Simulation summary

When a VBiO$_{3}$(100) slab (Pnma) (film 11.2 angstroms in thickness) is calculated with HSE12 (remark: doubtful: this k-mesh is coarse for a metal), the electron affinity (EA) is 2.72 eV.

When the (10-10) surface of MgAgCl3 (P-31m) (11.4 Å film) is calculated with r²SCAN, the electron affinity (EA) is 3.95 eV.

We ran HSE03 on an ordered Mg$_{0.2}$Cd$_{0.8}$O(100) slab (I$\bar{4}$) (film 15.7 angstroms in thickness) and found that its electron affinity (EA) is 5.52 eV.

We ran r²SCAN+D3(BJ)-ATM on an ordered Mg$_{0.25}$Cd$_{0.75}$S$_{0.5}$Se$_{0.5}$(11$\bar{2}$0) slab (R3m) (film 6.3 angstroms in thickness) and found that its electron affinity (EA) is 3.76 eV.